DFT results

We ran PBE+D3(BJ) on a sheet of LiO4I (I41/a) (2 layers) and found that its E_vac − E_CBM is 6.4 eV. We ran DFT (PBE) on a (11-20) slab of delafossite CuInO2 (10.1 Å thick film) and found that its E_vac − E_CBM is 4.4 eV. We ran HSE03 on a (100) slab of GeSc2Se2Te2 (Imm2) (8.6 Å thick film) and found that its E_vac − E_CBM is 3.8 eV. We ran r2SCAN meta-GGA on a (11-20) slab of ordered In0.5Ga0.5As (P3m1) (4.1 Å thick film) and found that its E_vac − E_CBM is 3.6 eV. When a (11-20) slab of beta-CuCl (7.4 Å thick film) is calculated with RPBE, the E_vac − E_CBM is 3.3 eV. When a (11-20) slab of MgBe2As2 (P-3m1) (7.5 Å thick film) is calculated with LAK, the E_vac − E_CBM is 3.5 eV. When a (010) slab of CdHgZnTe3 (Imm2) (6.9 Å thick film) is calculated with DFT-LDA, the E_vac − E_CBM is 4.3 eV. We ran DFT (PBEsol) on the (11-20) surface of delafossite AgInO2 (R-3m) (4.9 Å film) and found that its E_vac − E_CBM is 4.5 eV. We ran HSE06@PBE on a two-dimensional structure of WSSe (P-3m1) (3-layer-thick film) (remark: doubtful) and found that its E_vac − E_CBM is 3.9 eV. We ran PBEsol+D3 on a two-dimensional structure of ordered In0.75Ga0.25Se (P2_1/m) (1L) (remark: doubtful) and found that its E_vac − E_CBM is 4.5 eV. When a (001) slab of rock-salt AlN (10.1 Å thick film) is calculated with DFT (PBEsol), the E_vac − E_CBM is 1.5 eV. Experiment gives AlN (phase not stated) an electron affinity of 1.9 eV (clean surface, approximate). When a Cr_Mo center in a sheet of ordered W0.5Mo0.5O2 (site fraction 1/6) is calculated with r2SCAN meta-GGA (remark: doubtful), the E_vac − E_CBM is 5.9 eV. We ran DFT (PBE) on a (10-10) slab of hexagonal InN (9.3 Å thick film) and found that its E_vac − E_CBM is 4.8 eV. When InN (P63mc) is measured, the electron affinity is 5.8 eV (approximate value). We ran DFT (PBE) on a (010) slab of In3AsSb2 (Imm2) (13.5 Å thick film) and found that its E_vac − E_CBM is 4.3 eV. We ran AM05 on a (110) slab of ZrNF (F-43m) (3.6 Å thick film) and found that its E_vac − E_CBM is 2.0 eV. When a (010) slab of YScInN3 (Imm2) (4.7 Å thick film) is calculated with optB88-vdW, the E_vac − E_CBM is 2.7 eV. When a (11-20) slab of NaBiSSe (R3m) (4.1 Å thick film) is calculated with r²SCAN+D4, the E_vac − E_CBM is 2.6 eV. We ran HSE06@PBE on a two-dimensional structure of ordered In0.5Ga0.5S (R3m) (4-layer-thick film) (remark: doubtful) and found that its E_vac − E_CBM is 4.0 eV. When a (110) slab of stishovite (SiO2) (11.9 Å thick film) is calculated with DFT (PBEsol), the E_vac − E_CBM is 4.1 eV. In experiments on SiO2 (amorphous), the electron affinity is 0.9 eV (298 K). We ran DFT (PBE) on a (110) slab of AlB2P3 (Cmc2_1) (10.3 Å thick film) and found that its E_vac − E_CBM is 4.1 eV. We ran DFT (PBEsol) on a (11-20) slab of ordered Ga0.75Al0.25N (P3m1) (4.7 Å thick film) and found that its E_vac − E_CBM is 4.1 eV. When a (11-20) slab of ordered Cd0.5Hg0.5S0.5Se0.5 (P3m1) (6.4 Å thick film) is calculated with r2SCAN meta-GGA, the E_vac − E_CBM is 4.2 eV. When a (11-20) slab of GaAl2PAs2 (P3m1) (5.9 Å thick film) is calculated with PBE0@PBE, the E_vac − E_CBM is 4.5 eV. When a two-dimensional structure of ordered Hf0.5Zr0.5S1.5Te0.5 (Cm) (3-layer-thick film) is calculated with r²SCAN+D3(BJ) (remark: doubtful), the E_vac − E_CBM is 5.1 eV. We ran PBE+D3 on a (11-20) slab of SbBN2 (R3m) (4.3 Å thick film) (remark: doubtful: the cells may differ in a second way, such as a distortion that only some of them made, so their differences needn't come from the stated change) and found that its E_vac − E_CBM is 3.6 eV. We ran rVV10 on a two-dimensional structure of 1T-PtSe2 (P-3m1) (2-layer-thick film) and found that its E_vac − E_CBM is 4.8 eV. When a two-dimensional structure of ordered AlSe0.5S0.5 (R3m) (4-layer-thick film) is calculated with HSE06+D3(BJ) (remark: doubtful), the E_vac − E_CBM is 3.9 eV. We ran DFT (PBE) on a (010) slab of InGaAlP3 (Cm) (8.0 Å thick film) and found that its E_vac − E_CBM is 4.0 eV. We ran DFT (PBEsol) on the (100) surface of MgTa2O6 (P42/mnm) (7.1 Å film) and found that its E_vac − E_CBM is 4.8 eV. We ran HSE06 hybrid DFT on a two-dimensional structure of ordered InSbTe0.5Se2.5 (remark: doubtful) and found that its E_vac − E_CBM is 4.9 eV. When a thin film exposing the (110) face of SiS2 (~10 Å thick, outermost S replaced by O) is calculated with DFT (PBE), the E_vac − E_CBM is 4.4 eV. When a two-dimensional structure of ordered Sn0.5Ge0.5Se1.5S0.5 is calculated with DFT (PBE), the E_vac − E_CBM is 5.6 eV.